r2SCAN meta-GGA run on zinc-blende InP (F-43m), Be on In's site next to Sn on In's site, charge 0 finished: Q_P (Bader, single atom at r = 1.3 Å from the defect centre) = -0.98 e, average partial charge from Bader analysis of 2 phosphorus atoms 3.0 Å away from the defect center = -1.04 e, average partial charge from Bader analysis of 2 phosphorus atoms 3.3 Å away from the defect center = -0.83 e, average partial charge from Bader analysis of 4 indium atoms 3.5 Å away from the defect center = 0.81 e, Q_P (Bader, single atom at r = 4.1 Å from the defect centre) = -1.03 e, Q_P (Bader, single atom at r = 4.4 Å from the defect centre) = -0.83 e